Crystal	Symmetry	Method	Compression modulus [GPa]
monoclinic Au1 O1 S1 Sb1	P21	DFT-r2SCAN	15